Computed values

With r2SCAN, we obtain for the Cl_Cu substitutional defect at the (101) symmetric [010]-tilt grain boundary in θ-CuAl2 (one solute atom per 0.92 nm²) (remark: not checked against measurements; a lower structure of the clean boundary exists) a Rice-Wang change in the work of separation per solute atom (negative if embrittling) (solute left where the cleavage finds it) of -2.57 eV, a change in the work of separation per area (solute left where the cleavage finds it) of -0.45 J/m² and a free-surface segregation energy from a substitutional site in bulk CuAl2 (negative if bound) (solute left where the cleavage finds it) of -3.79 eV.

Calculations on hydrogen interstitial (H_i) in a-In-Ga-Zn-O with In:Ga:Zn = 1:3:6 (charge +1, as a hydroxyl whose O is bonded to Zn at 2.01 Å, Zn at 2.01 Å, Ga at 2.03 Å, with the next O 1.64 Å from H) with r2SCAN (remark: a learned potential made the glass; this method's wavenumbers just missed their lab check) yield a harmonic O-H stretch wavenumber of 3081 cm-1, a O-H bond length of 0.997 Å and a Bader charge of H of 0.62 e.

With r2SCAN ΔSCF, we obtain for fluorine in an interstitial position (F_{i}) in 4H-SiC in P6_3mc (4H polytype, charge +1, atom: F with 1 C at 1.50 Å and 1 Si at 1.68 Å, part of the defect) (remark: such values missed their lab check, which had only other elements) a core-level F 1s binding-energy shift (relative to F on C's site at charge +1) of 0.46 eV, an initial-state part of the F 1s shift (relative to F on C's site at charge +1) of 0.48 eV and a final-state (screening) part of the F 1s shift (relative to F on C's site at charge +1) of -0.02 eV.

With PBEsol ΔSCF on r2SCAN+rVV10 geometries, we obtain for a C atom (bonded to 3 F and C) of intact adsorbed CF3COOH on pristine Rh(111) (coverage 1.01 per nm²) (remark: its lab check passed, but had no case like this) a core-level C 1s binding energy (from the Fermi level, calibrated to one measured line) of 290.85 eV.

Calculations on Mo on Be's site in wurtzite BeO in P63mc with DD-RSH-CAM yield a distance from the Mo atom to its nearest neighbour, O (charge +1) of 1.95 Å, a displacement of the Mo atom from the lattice site (charge +1) of 0.29 Å, a distance from the Mo atom to its nearest neighbour, O (charge 0) of 2.04 Å, a displacement of the Mo atom from the lattice site (charge 0) of 0.20 Å, a distance from the Mo atom to its nearest neighbour, O (charge -1) of 2.08 Å and a displacement of the Mo atom from the lattice site (charge -1) of 0.08 Å.

With DD-PBE0 on HSE06 geometries, we obtain for a hafnium vacancy (V_{Hf}) in m-HfO2 (charge +1, spin 1/2, about C1 symmetry, nucleus: Hf with 7 O at 2.03 to 2.19 Å, 2.18 Å from the atom with the most spin) (remark: a lower, rearranged state exists; the state is in doubt) a net spin on the atom (in its Voronoi cell) of -0.013 electrons.

With ωB97M-V//PBE0-D3(BJ), we obtain for the gas-phase reaction AlEt2Cl → AlHEtCl + C2H4 (remark: this method missed its lab check) an activation enthalpy at 298 K (one step) of 139.6 kJ/mol, a Gibbs energy of activation at 298 K and 1 bar (one step) of 144 kJ/mol, a Gibbs energy of activation at 500 K and 1 bar (one step) of 145 kJ/mol and a Gibbs energy of activation at 700 K and 1 bar (one step) of 146 kJ/mol.

With PBEsol, we obtain for the Σ3 (112)[1-10] symmetric tilt CSL boundary in CsCl-type NiAl with Al substituted by S (one solute atom per 0.80 nm²) (remark: not checked against measurements) a segregation energy from a substitutional site in bulk NiAl (negative if bound) (most stable site) of -0.75 eV.

Calculations on an O atom (bonded to 1 In and 2 Ga at 1.85 to 2.09 Å) in amorphous In-Ga oxide (In:Ga = 1:1) (defect-free, quenched sample 3) with r2SCAN (remark: such values missed their lab check; a learned potential made the glass) yield a quadrupole coupling C_Q of ¹⁷O of 6.08 MHz and a field-gradient asymmetry η of 0.53.

Calculations on L21 Ni2ZrAl with r2SCAN (remark: not checked against measurements; the lattice has imaginary phonons at 295 K in one or more functionals) yield a product ρλ of resistivity and mean free path (constant mean free path) of 9.51 ×10⁻¹⁶ Ω m².

Calculations on SiH2I2 adsorbed on a full inhibitor layer of butanethiol (bound by BuSH → C4H9S* + ½ H2; 5.6 per nm²) on clean (100) surface of TiN (1.78 nm² cell) with rev-vdW-DF2//r2SCAN+rVV10 (remark: not checked against measurements; the reference layer relaxed to a lower form) yield a molecular adsorption energy (negative if bound) of -0.26 eV.

Calculations on the reaction Si-H* + Ru(EtCp)2 → Si-Ru(EtCp)* + EtCpH (Ru(EtCp)2 = bis(ethylcyclopentadienyl)ruthenium) at a full inhibitor layer of butylphosphonic acid (bound by BuPO3H2 + H* → PC4H10O3* + H2; 5.1 per nm²) on Si(100)-(2×1) with two H per dimer, one on each dimer atom (1.18 nm² cell) with optB88-vdW//r2SCAN+rVV10 (remark: not checked against measurements; a surface atom is drawn up, over an unknown barrier; from a constrained structure, not a true saddle; its electronic state is in doubt; other bonds change too) yield a transition-state energy (relative to the separated reactants) of 5.10 eV and an activation barrier (from the adsorbed state) of 5.94 eV.